1. a free-standing (110) film of 6 cation layers cut from rutile (P42/mnm) TiO2, 2×1 cell, bare, doped with 1 Ta for Ti and 1 N for O per 38 Å² cell, dopants in the outermost cation layer: one-shot HSE06 on r²SCAN+rVV10 orbitals and geometries (remark: not checked against measurements; the k-mesh can miss a band edge) ionization energy of the surface near the dopants 7.67 eV, ionization potential on the side away from the dopants 7.96 eV
2. monoclinic HfO2 in P21/c, pair made of a zirconium atom occupying a hafnium lattice site and an aluminum atom occupying a hafnium lattice site, charge 0, spin 1/2, about C1 symmetry, nucleus: Hf with 7 O at 2.04 to 2.29 Å, 2.29 Å from the atom with the most spin: DD-PBE0 on HSE06 geometries (remark: a lower, rearranged state exists) atomic spin population (Voronoi partitioning) -0.011 electrons
3. gaseous Si(OMe)3(dmp), name: (3-dimethylaminopropyl)trimethoxysilane: G0W0@ωB97X-D3(BJ)//ωB97X-D3(BJ) binding energy of occupied level 1 counted down from the HOMO, degenerate levels counted once 8.3 eV, binding energy of occupied level 2 counted down from the HOMO, degenerate levels counted once 10.2 eV, binding energy of occupied level 3 counted down from the HOMO, degenerate levels counted once 10.4 eV, binding energy of occupied level 4 counted down from the HOMO, degenerate levels counted once 10.7 eV, binding energy of occupied level 5 counted down from the HOMO, degenerate levels counted once 11.2 eV, binding energy of occupied level 6 counted down from the HOMO, degenerate levels counted once 11.7 eV
4. hexagonal Al1 N1 Ti2 in P63/mmc, MAX structure, stretched along [10-10] with every other stress component held at zero: r2SCAN E_strain at tensile strain ε = 30% 472.8 meV per atom
5. CH2C(O)CHCC adsorbed on the Al/Ru termination of RuAl(110): r²SCAN+rVV10//rev-vdW-DF2 (remark: the same calculation in rev-vdW-DF2 missed its lab check; the slab's lower magnetic state isn't used) formation energy relative to CH4(g), H2O(g) and H2(g) 5.72 eV
6. gas-phase ion-pair formation e⁻ + PtF(acac) → Pt(acac)⁺ + F⁻ + e⁻, acac: acetylacetonato: r²SCAN-D4//ωB97X-D3(BJ) (remark: not checked against measurements) 0 K thermochemical threshold energy 8.21 eV
7. cubic B1 N1 in F-43m, pair made of a vacancy on the nitrogen sublattice and a sulfur atom occupying a nitrogen lattice site, charge +1, spin 1/2, about Cs symmetry, nucleus: B with 4 N at 1.55 to 1.56 Å, 2.48 Å from the atom with the most spin, mean of 3 alike: DD-PBE0 on HSE06 geometries (remark: a lower, rearranged state exists) ¹¹B isotropic HFCC 8.26 MHz, A_dip(¹¹B) (A∥ = A_iso + 2A_dip) 1.05 MHz, ¹¹B nuclear quadrupole coupling eQV_zz/h 0.26 MHz, atomic spin population (Voronoi partitioning) 0.008 electrons
8. gaseous GaMe2(SiH3), name: dimethyl(silyl)gallium: G0W0@ωB97X-D3(BJ)//ωB97X-D3(BJ) binding energy of occupied level 1 counted down from the HOMO, degenerate levels counted once 9.3 eV
9. amorphous indium gallium zinc oxide with an atomic ratio of In:Ga:Zn = 1:1:2, O atom (neighbours Ga at 1.96 Å (which has 5 O), Zn at 2.08 Å (5 O), In at 2.15 Å (6 O), In at 2.18 Å (5 O)), quenched sample no. 7, free of defects, convolved with a 1 eV broadening function, energies calibrated on the observed peak of ZnO: r²SCAN with half a core hole (remark: not checked against measurements; a learned potential made the glass) maximum cross-section σ_max of the 1st of 3 O K-edge absorption peaks 1.06 Mb, σ_peak (O K-edge, 2nd of 3 peaks) 0.98 Mb, O K-edge NEXAFS cross section at the 3rd of 3 maxima 0.48 Mb
10. cubic GaP, pair made of a nitrogen atom occupying a phosphorus lattice site and a magnesium atom occupying a gallium lattice site, charge -1, C3v symmetry, local vibrational mode: the 3rd highest of 3, in a phonon gap: HSE06 at r²SCAN's lattice (remark: its lab check passed, but had no case like this) ω_harm (64-site cell, 1 k-point) 275 cm^-1
11. amorphous indium gallium zinc oxide with an atomic ratio of In:Ga:Zn = 2:1:2, O atom (bonded to 2 In and 1 Zn; 3.36 Å from the defect) at interstitial H (charge +1; as a hydroxyl; nearest metals In at 2.6 Å, In at 2.7 Å, Ga at 2.7 Å, In at 2.8 Å and In at 3.0 Å): HSE06 on r²SCAN geometries (remark: such values missed their lab check; a learned potential made the glass) ¹⁷O quadrupole coupling constant (C_Q) 5.34 MHz
12. polar orthorhombic (Pca21) Hf0.75Zr0.25O2 with Gd on 12.5% of the cation sites and compensating vacancies on 3.12% of the O sites, σ = 0, single SQS configuration, Hf21Zr7Gd4O62: LDA (remark: not checked against measurements) tr(ε_∞)/3 5.10
13. monolayer-H-terminated 4H-SiC(000-1), one H per surface C atom, after adsorbing 8.1 H per nm², removal of one surface atom as SiH3(g), A = 0.98 nm² per surface cell: RPBE//r²SCAN+rVV10 (remark: not checked against measurements; a rebuilt layer, which a real surface needn't reach; an upper bound; on the hexagonally stacked one of this polytype's two terraces) removal energy of the most easily removed site found, with surface species providing any ligands 2.83 eV
14. gaseous GeCl(OH)2, name: chlorodihydroxogermanium: binary-encounter-Bethe (BEB) theory on Hartree-Fock orbitals with an ωB97M-V threshold (remark: this method missed its lab check) maximum total electron-impact ionization cross section 9.19 Å²
15. A-La2O3, pair made of a silicon atom occupying a lanthanum lattice site and a silicon atom occupying a lanthanum lattice site, charge 0, C1 but nearly Cs symmetry, local vibrational mode: the 2nd highest of 6, mainly a stretch of O-Si: r2SCAN fractional contribution to the kinetic energy of the mode from one oxygen atom located 1.65 Å from the defect silicon 0.52, mode kinetic energy fraction on the defect Si with the shorter nearest-neighbor Si–O distance 0.28, fractional contribution to the kinetic energy of the mode from one oxygen atom located 1.64 Å from the defect silicon 0.16, vibration angle from the c-axis for the defect Si atom that is closer to its nearest O neighbor 36 degrees
16. beta-Si3N4 in P63/m, pair made of a vacancy on the nitrogen sublattice and a carbon atom occupying a silicon lattice site, at the N site with 3 Si neighbors (average distance 1.73 Å), spin moment 0 μB in the +3 charge state and 1 μB in the +2 charge state: r2SCAN (remark: one charge is never the lowest (negative U); from an extrapolated curve; such values missed their lab check) E_rel (q = +3, from the q = +2 geometry) 1.80 eV, Huang–Rhys factor S for relaxation in charge state +3 from the geometry of charge state +2 59
17. clean (110) surface of molybdenum, C atom (bonded to H and 2 C, and to Mo of the surface; C-C 1.43 to 1.45 Å, C-surface Mo 2.53 Å; one of 3 alike) of intact adsorbed benzaldehyde, adsorbate coverage of 0.89 per nm²: r²SCAN ΔSCF on r²SCAN+rVV10 geometries (remark: not checked against measurements) core-level C 1s binding-energy shift (relative to C bonded to H and 2 C in gaseous benzaldehyde, a mean over 3 such atoms, after adding the adsorbate-free surface's work function) -1.47 eV, initial-state part of the C 1s shift (relative to C bonded to H and 2 C in gaseous benzaldehyde, a mean over 3 such atoms, after adding the adsorbate-free surface's work function) 1.34 eV, final-state (screening) part of the C 1s shift (relative to C bonded to H and 2 C in gaseous benzaldehyde, a mean over 3 such atoms, after adding the adsorbate-free surface's work function) -2.81 eV
18. monoclinic Ga1 In1 O4 Zn1 in P2/m, pair made of a silicon atom occupying a gallium lattice site and a nitrogen atom occupying an oxygen lattice site, cation-ordered structure, O site coordinated by 2 Ga + 2 Zn (mean distance 2.03 Å), total magnetic moment 1 μB for q = +3 and 0 μB for q = +2: HISS (remark: the pair isn't bound at some charges; such values missed their lab check) vertical optical emission energy, conduction band to defect, charge +3 before capture 0.89 eV, E_abs for hole photoemission to the valence band from q = +3 (vertical) 3.16 eV
19. Al-segregated Ru(0001)/TiN(001) coincidence interface, one solute atom per 1.01 nm², with TiN strained 3.1% and -0.2% to fit a 16:11 surface-cell match at 4.3° rotation: RPBE (remark: the same calculation in r2SCAN missed its lab check; an idealized interface, with no sites tried inside the TiN) ΔW_sep per solute atom (Rice-Wang), solute on the TiN fracture surface, negative for embrittlement 2.24 eV
20. gas-phase dissociative electron attachment e⁻ + SbCl2(NEtMe) → SbCl2 + NEtMe⁻: ωB97M-V//ωB97X-D3(BJ) (remark: not checked against measurements) 0 K thermochemical threshold energy 1.78 eV
21. Cu in Fm-3m, Ir-O pair (Ir on Cu's site and interstitial O), 108-site supercell, 4.07 Å apart, sharing 1 host neighbour, O beside 6 Cu: r2SCAN change in relaxation volume upon pair formation -0.2 Å³, maximum host-atom displacement 0.21 angstrom, Bader charge on Ir -0.68 e, minimum Ir-Cu distance 2.51 angstrom, off-center displacement of Ir 0.05 angstrom, Bader charge on O -1.14 e
22. 2D Sn2STe (SnS prototype), top Sn+S, bottom Sn+Te, displacement rotated to the zigzag direction, cell fixed to the polar phase: PBEsol (remark: not checked against measurements) total-energy difference E − E(polar) 59.75 meV per 4-atom cell
23. cubic AlP, tantalum atom occupying an aluminum lattice site, defects of charge +2 at 1 × 10²⁰ cm⁻³, no scattering by free electrons or holes: PBEsol (partly with r²SCAN force constants) + T-matrix and Boltzmann transport (remark: the same calculation in r2SCAN missed its lab check on dopants that give free carriers; the defect's scattering is probably a little low; from a small supercell, whose images affect the defect strongly) decrease in the lattice contribution to the thermal conductivity at room temperature 67 %, defect contribution to the thermal resistivity at room temperature 25 m K/kW
24. OH-terminated α-Al2O3(0001) with 15.3 bridging OH nm⁻², band of the torsion of CH3 bonded to Al (one mode per cell) at the reacting site after the step O-SiMe3* + Al2Me6 → O-Al2Me5* + SiMe4 (earlier: SiMe3(NMe2) binds at O-H and loses NMe2 as HNMe2), A_cell = 1.4 nm²: r²SCAN+rVV10 (remark: not checked against measurements; the product may have lower forms; less sure, as it couples to atoms that were held) integrated IR absorption intensity per cell, polarised along the surface normal 6.7 km/mol
25. non-crystalline SiOₓ of composition x = 1.5 (Si44O66 cell), one triplet O2 molecule, guest stationary in the most stable position of one cell, its centre 3.03 Å from the nearest atom of the empty glass, nearest guest–host pair O–O at 3.10 Å: r²SCAN+rVV10 (remark: the glass is a bond-switching model; the search can miss sites where the gas takes an electron or reacts) QTAIM charge of the molecule -0.01 e, molecular spin population as a fraction of that of the isolated molecule 0.99, internuclear distance of the molecule's bond 1.224 angstrom, maximum displacement magnitude among the glass matrix atoms 0.03 angstrom, distortion energy of the glass matrix 0.00 eV
26. gaseous BCl(OMe), name: chloro(methoxo)boron: G0W0@ωB97X-D3(BJ)//ωB97X-D3(BJ) (remark: not checked against measurements) binding energy of occupied level 7 counted down from the HOMO, degenerate levels counted once 13.7 eV, binding energy of occupied level 8 counted down from the HOMO, degenerate levels counted once 14.9 eV, binding energy of occupied level 9 counted down from the HOMO, degenerate levels counted once 15.4 eV, binding energy of occupied level 10 counted down from the HOMO, degenerate levels counted once 16.6 eV, binding energy of occupied level 11 counted down from the HOMO, degenerate levels counted once 16.7 eV, binding energy of occupied level 12 counted down from the HOMO, degenerate levels counted once 18.4 eV
27. ZB GaAs, iridium atom occupying a gallium lattice site, neutral, defect concentration 1 × 10²⁰ cm⁻³: r²SCAN + T-matrix and Boltzmann transport (remark: this method missed its lab check; rough, as its electronic state depends on the k-points; rough, as its distortion may be an artifact of one k-point) decrease in the lattice contribution to the thermal conductivity at room temperature 65 %, defect contribution to the thermal resistivity at room temperature 44 m K/kW
28. diamond cubic Si in Fd-3m, pair made of a manganese interstitial defect and boron on a lattice site, overall spin moment 5 μB when the defect charge is +1, 4 μB when it is 0: r2SCAN ΔQ (+1/0) 0.87 amu^½ Å, maximum ionic displacement between the +1 and 0 charge states 0.06 angstrom
29. wurtzite AlN in P63mc, Hf on Al's site next to interstitial N, charge -2, atom: Al with 5 N at 1.94 to 2.02 Å, 1.9 Å from the defect: r2SCAN ground-state q_Bader(Al) 2.42 e, change in Al Bader charge relative to the perfect crystal 0.02 e
30. zinc-blende BP, niobium atom occupying a boron lattice site, growth conditions chosen to minimise the dopant's formation energy, chemical potentials of -1.6 eV (Nb) and -0.35 eV (B) referenced to the elements: r²SCAN with HSE06 band edges (remark: not converged with the cell's size; not checked against measurements) formation energy at the VBM for charge state +2 5.35 eV, formation energy at the VBM for charge state +1 5.87 eV, formation energy at the VBM for charge state 0 6.53 eV, formation energy at the VBM for charge state -1 8.70 eV, formation energy at the VBM for charge state -2 11.18 eV, E_form (E_F at midgap) 6.53 eV
31. PbZrO3 in Pbam, Be on Zr's site, in the growth that favours it most, with chemical potentials relative to the elements of -4.85 eV for Be and -9.04 eV for Zr: r²SCAN with HSE06 band edges (remark: not checked against measurements) formation energy at the VBM for charge state 0 3.31 eV, formation energy at the VBM for charge state -2 4.67 eV, E_form (E_F at midgap) 0.82 eV
32. cubic C in Fd-3m, W dopant on the C lattice site at the Shockley partial with 90° between its line and Burgers vector, Burgers vector 1/6⟨112⟩, line along ⟨110⟩, glide plane (111), core structure: glide set, with the double-period reconstruction, one defect per 10.1 Å of line: r2SCAN W nearest-neighbour distance at the dislocation core (q = 0) 1.77 angstrom, net atomic charge of W at the dislocation core from Löwdin population analysis, charge state 0 0.92 e, separation between the most favourable binding site and the centre of the dislocation core in charge state 0 0.1 angstrom, ΔV/V (Voronoi) of its most favorable site in the clean core (q = 0) 3.7 %